First-principles data

Formula, Space group, System, Method, Remark, Specific surface energy [J m⁻²]
Fe2Pt2PdNi(010) surface, #8, 5.7-Å-thick slab, r2SCAN meta-GGA, -, 2.15
Cd3Se2Te(010) surface, #9, 11.4-Å-thick slab, vdW-DF-cx, doubtful: it includes the strain energy of another functional's geometry, 0.35
CoPd4Al5(110) surface, #123, 4.2-Å-thick slab, MACE-MPA-0 (machine-learned potential), -, 1.35
CsRbZn2P2(11-20) surface, #164, 4.1-Å-thick slab, DFT-LDA, doubtful: it includes the strain energy of another functional's geometry, 0.47
MgAu6Zn5(001) surface, #71, 19.7-Å-thick slab, r2SCAN meta-GGA, -, 0.95
Pd8Au(100) surface, #139, 4.1-Å-thick slab, r2SCAN meta-GGA, -, 1.78
Pt2Pd5, C2/m, "(001) surface, 18.2 Å film", PET-OMAD-S (machine-learned potential), -, 1.88
SrMgAgSn2(100) surface, #119, 6.9-Å-thick slab, HSE06 hybrid DFT, doubtful: it includes the strain energy of another functional's geometry, 0.82
Pb2Sn2HgS5(010) surface, #8, 8.3-Å-thick slab, DFT (PBEsol), -, 0.27
MgCdZn2Te4(11-20) surface, #156, 11.0-Å-thick slab, DFT-LDA, doubtful: it includes the strain energy of another functional's geometry, 0.33
K2LiScCl6, I4/m, "(100) surface, 6.9 Å film", HISS, doubtful: it includes the strain energy of another functional's geometry, 0.19
SrMg2Zn2In2(11-20) surface, #166, 9.2-Å-thick slab, r2SCAN meta-GGA, -, 0.76
Rh5In6(001) surface, #71, 13.6-Å-thick slab, DFT (PBEsol), -, 1.21
Zn2NBr(100) surface, #33, 6.2-Å-thick slab, HSE06 hybrid DFT, doubtful: it includes the strain energy of another functional's geometry, 0.49
Cd3Zn2SeTe4, R3m, "(11-20) surface, 4.4 Å film", DFT (PBEsol), -, 0.24
VCr7(100) surface, #139, 8.0-Å-thick slab, DFT (PBEsol), -, 3.54
AgBS2, C2/c, "(001) surface, 11.6 Å film", LAK, doubtful: it includes the strain energy of another functional's geometry, 0.32
AgZn2Ga, P4/mmm, "(110) surface, 9.6 Å film", r2SCAN+D4+SOC, -, 0.62
cadmium monosulfide(101) surface, #136, 10.7-Å-thick slab, MS2, doubtful: it includes the strain energy of another functional's geometry, 0.42
Rb2LiAlH6(110) surface, #225, 5.6-Å-thick slab, DFT-LDA, doubtful: it includes the strain energy of another functional's geometry, 0.50
Ni3AgSn3(010) surface, #8, 10.2-Å-thick slab, r2SCAN+rVV10, doubtful: it includes the strain energy of another functional's geometry, 1.33
disilicon carbide(110) surface, #10, 7.7-Å-thick slab, HSE06 hybrid DFT, doubtful: it includes the strain energy of another functional's geometry, 1.68
Mg3Zn2Sn, P4/mmm, "(110) surface, 4.7 Å film", HSE06 hybrid DFT, doubtful: it includes the strain energy of another functional's geometry, 0.59
TiV5(100) surface, #65, 4.3-Å-thick slab, HSE06 hybrid DFT, doubtful: it includes the strain energy of another functional's geometry, 2.29